Simulation summary

| Formula | Space group | System | Theory | Remark | Result |
|---|---|---|---|---|---|
| Ni₃RuSi₃V | I2₁2₁2₁, orthorhombic | - | PET-OMat-S (machine-learned potential) | - | E_form -0.39 eV atom⁻¹ |
| Cs2NiBrCl5 | I4mm | - | PET-OMat-S (machine-learned potential) | - | Voigt–Reuss–Hill shear modulus 4.17 GPa; Hill-averaged Young's modulus 11.13 GPa; C11 18.87 GPa; C12 6.13 GPa; C13 8.44 GPa; C33 17.29 GPa |
| La3Cu | Pnma | Co substituting for Cu, 12.5% Co | r2SCAN meta-GGA | - | a-axis length 7.161 Å; cell parameter along the b axis 10.37 Å; lattice parameter c 6.739 Å; average distance from the impurity site to the 6 nearest atoms 2.839 Å; volume change per atom -0.679 % |
| As₇Ga₂In₅ | Cm, monoclinic | point defect Ge_Ga (site 1 of 2), substituted fraction x = 1/6 | HSE06 hybrid DFT | doubtful: it includes the strain energy of another functional's geometry | substitution energy E_sub 1.46 eV |
| CuO₃Sr₂ | Immm, orthorhombic | point defect Cl_O (next to 2 Cu), substituted fraction x = 1/15 | SevenNet-0 (machine-learned potential) | - | substitution energy E_sub 1.81 eV |
| BiMnSbSc₃Zr₃ | P6̄, hexagonal | - | r2SCAN meta-GGA | - | density of states N(E) averaged over approximately EF ± 0.4 eV 0.819 states/eV per atom; spin polarization near the Fermi level 35.24 %; maximum local spin moment 2.976 μB; enthalpy of mixing ΔH_mix from the P6̄2m end members Sc₃Zr₃MnSb₂ and Sc₃Zr₃MnBi₂ 0.227 meV/atom |
| GdIn | R-3m | - | HSE03 | - | calculated bandgap energy 0.00 eV |
| Al₂Cu₂PtRhTi₂ | P4̄m2, tetragonal | point defect V_Cu[0] (site 1 of 2), 32-atom cell, chemical potentials of the pure elements | r2SCAN meta-GGA | - | ΔEf 0.40 eV |
| Sc6Te2Se | C2/m | neutral Se interstitial, 27-atom cell | r2SCAN meta-GGA | - | largest host-atom relaxation distance 0.494 Å |
| Fe₂O₇PV | - | film, in (010) orientation,, approximately 8 Å in thickness, {11-20}-oriented in the parent hexagonal frame, sulfur in place of the outermost oxygen | HISS | - | ionization potential 7.11 eV |
| CdCs₂F₆Ni | Fm3̄m, cubic | - | MACE-MPA-0 (machine-learned potential) | not the ground state | Voigt–Reuss–Hill shear modulus 31.35 GPa; Hill-averaged Young's modulus 79.00 GPa; C11 91.43 GPa; C12 36.57 GPa; C44 34.27 GPa; maximum phonon frequency at Γ (simulation cell) 418.1 cm^-1 |
| Al₂BaPdPt (110) surface | Cmme, orthorhombic | 6.7 Å thick film | HSE06 hybrid DFT | doubtful: it includes the strain energy of another functional's geometry | surface formation energy 0.82 J m⁻² |
| CaGe₂Zn₃ (100) surface | C2/m, monoclinic | 7.2 Å thick film | vdW-DF2 | - | workfunction 3.45 eV |
| AgAl₅Co₂Cu₂ | Cm, monoclinic | point defect Cuᵢ[0], supercell of 30 atoms | HSE06 hybrid DFT | doubtful: the average over energy may be far from the value at the Fermi level itself, and can even change the other way | density of states N(E) averaged over approximately EF ± 0.4 eV 0.246 states/eV per atom |
| Hf₃Se₂ | - | point defect V_Hf[0] (8-fold site) in a sheet, supercell of 20 atoms | HSEsol | - | calculated highest occupied to lowest unoccupied eigenvalue gap 0.000 eV |
| AsBi₃La₄O₄Ti₂Zn₂ | Fmm2, orthorhombic | - | r2SCAN meta-GGA | - | density ρ 7.426 g/cm3; average distance from each atom to its closest neighbor 2.521 Å; a-axis length 8.388 Å; cell parameter along the b axis 8.410 Å; lattice parameter c 19.63 Å; average distance from As to its 4 nearest neighbors 2.570 Å |
| C₃N₃Si₂Ti₈ | P3̄m1, trigonal | - | r2SCAN meta-GGA | - | density of states N(E) averaged over approximately EF ± 0.4 eV 0.309 states/eV per atom |
| Cd₄O₂SSe | I4̄, tetragonal | - | DFT (PBEsol) | - | speed of sound (shear waves, polycrystal) 1.614 km s⁻¹; elastic-constant Debye temperature TD 198.3 K |
| Au₂Ga₂Y (100) surface | I4/mmm, tetragonal | 4.0 Å thick film | rMS-RPBEl | - | density of states N(E) averaged over approximately EF ± 0.2 eV 0.635 states/eV per atom |
| SSbSc₂ (112̄0) surface | R3m, rhombohedral | 7.4 Å thick film | HSE06 hybrid DFT | - | ionization potential 3.92 eV |
| PtRh₄Ta₅ (101) surface | P4/mmm, tetragonal | 8.4 Å thick film | DFT (PBEsol) | - | surface formation energy 2.92 J m⁻² |
| Ge₅Sn (010) surface | P2₁/m, monoclinic | H-terminated 6.2 Å slab | HSE06 hybrid DFT | doubtful: it includes the strain energy of another functional's geometry | E_surf with the bulk solid and H₂ molecules as reference states 0.290 J m⁻² |
| GeS₂ | P4₂/nmc, tetragonal | point defect Pt_Ge, substituted fraction x = 1/8 | rev-vdW-DF2 | - | calculated highest occupied to lowest unoccupied eigenvalue gap 0.000 eV |
| CoMnRhZn (110) surface | F4̄3m, cubic | 6.1 Å thick film | DFT-LDA | - | net magnetic moment μ 0.92 μB/atom |
| Cd₂GeSe₄ | Fmm2, orthorhombic | - | HSE06 hybrid DFT | - | lowest photon energy hν with α ≥ 10 μm⁻¹ 3.170 eV; R at 589 nm 20.74 %; RI at 589 nm 2.673; extinction coefficient k at 589 nm 0.000; RI at 193 nm 1.982; extinction coefficient k at 193 nm 1.756 |
| ordered ScZrFeSi₀.₅Ge₁.₅ | Cm, monoclinic | - | DFT-LDA | - | density of states N(E) averaged over approximately EF ± 0.4 eV 0.728 states/eV per atom |
| CoIr₂ | - | film, in (110) orientation,, thickness ≈ 9 Å, indexed as {100} in the underlying cubic cell, Rh substituted for the outermost Co | WC | - | net magnetic moment μ 0.21 μB/atom |
| cubic GeMg₂ | - | point defect Nb_Mg, substituted fraction x = 1/32 | vdW-DF | doubtful: the moment doesn't fit the electron count, so bands are partly filled on this k-mesh | total spin moment per cell 1.296 μB; maximum local spin moment 0.891 μB |
| Mg3CdHgSeTe4 | Cm | - | LAK | doubtful: it includes the strain energy of another functional's geometry | enthalpy of mixing ΔH_mix from the Imm2 end members Cd₄HgSeTe₄ and Mg₄HgSeTe₄ -4.580 meV/atom |
| LaO₆Sr₂Ta | C2/m, monoclinic | - | MS0 | - | E_form -3.27 eV atom⁻¹ |
| Li₃Tl | Fm3̄m, cubic | - | HISS | - | density of states N(E) averaged over approximately EF ± 0.4 eV 0.342 states/eV per atom |
| LaPRh | P6₃/mmc, hexagonal | - | DFT (PBEsol) | - | lowest ω_opt(Γ) (< 0 if imaginary) 12.01 cm^-1 |